DFT results

Task: estimate the HISS result for V_O–2H complex near the interface of a-Al2O3 on a-SiO2 (2.6 angstroms inside the Al2O3 (amorphous) from interface 1) (remark: one site in one model; a nearby site is lower; a lower state of another sort isn't counted; a lower structure may be missing; the passivant doesn't stay bonded at the defect; includes a wider rearrangement of the stack; not checked against measurements).
Answer: passivation reaction energy (negative if exothermic) exchanging atoms with H2 molecules (Fermi level at mid-gap of amorphous Al2O3) -1.10 eV